bare TiN(100), C6H6 adsorbed, 1.16 nm² cell | r2SCAN+rVV10 | minimum interatomic distance between C of the adsorbed molecule and Ti of the substrate surface: 3.13 Å | sum of the Bader net atomic charges over the adsorbed molecule: -0.06 e